Calculated properties

formula & symmetry & case & theory & remark & formation energy [eV] \\
\hline
alpha-SnO & No. 129 & point defect H$_\text{i}$ (q = 0), -0.75% biaxial (001) strain, 32-atom supercell, O-rich conditions & DFT (r2SCAN) & doubtful: it includes the strain energy of another functional's geometry & 1.72 \\
orthorhombic HfTiO$_{4}$ & No. 26 & point defect V$_\text{Hf}$ (q = 0), relative to the pure elements, supercell of 24 atoms & rev-vdW-DF2 & doubtful: it includes the strain energy of another functional's geometry & 15.89 \\
triclinic La$_{4}$Y$_{2}$O$_{9}$ & No. 2 & point defect V$_\text{O}$ (q = 0) (site 5 of 5), relative to the pure elements, supercell of 30 atoms & DFT-PBE & doubtful: it includes the strain energy of another functional's geometry & 5.91 \\
rhombohedral Nb$_{3}$CP$_{2}$ & No. 155 & point defect C$_\text{P}$ (q = 0), relative to the pure elements, supercell of 24 atoms & DFT-PBEsol & - & 2.03 \\
Al4HfZrC5 & R3m & neutral Al vacancy (site 1 of 4), 33-atom cell, from the pure elements & DFT-PBEsol & doubtful: it includes the strain energy of another functional's geometry & 6.35 \\
SnSi5C6 & P3m1 & neutral Si-on-Sn antisite, 48-atom cell, from the pure elements & DFT-PBEsol & - & -3.30 \\
trigonal WMoSeTe$_{3}$ & No. 156 & point defect V$_\text{Mo}$ (q = 0), relative to the pure elements, supercell of 24 atoms & rev-vdW-DF2 & - & 3.66 \\
trigonal In$_{2}$GaPAs$_{2}$ & No. 156 & point defect As$_\text{i}$ (q = 0), relative to the pure elements, supercell of 24 atoms & DFT (r2SCAN) & doubtful: it includes the strain energy of another functional's geometry & 2.18 \\
open-framework Si (Si24) & - & point defect V$_\text{Si}$ (q = 0) (site 1 of 3), relative to the pure elements, supercell of 36 atoms & DFT-PBE & - & 3.51 \\
monoclinic GaAlO$_{3}$ & No. 8 & point defect V$_\text{O}$ (q = 0) (next to 1 Al and 3 Ga), relative to the pure elements, supercell of 30 atoms & DFT-PBEsol & - & 4.95 \\
Ga4AlP5 & Cm & neutral P interstitial, 30-atom cell, from the pure elements & DFT-PBE & - & 3.20 \\
rutile RuO$_{2}$ & - & point defect V$_\text{Ru}$ (q = 0), 24-site supercell, μ_Ru at the Ru-rich limit & PW91 & doubtful: it includes the strain energy of another functional's geometry & 2.83 \\